First-principles data

r²SCAN run on ordered Ti3Ga0.5Al0.5C (P4/mmm, #123) finished: theoretical band-gap energy = 0.00 eV
PBEsol run on Cs2SiF6 (Fm-3m), on the lattice of Cs2GeF6 finished: theoretical band-gap energy = 7.05 eV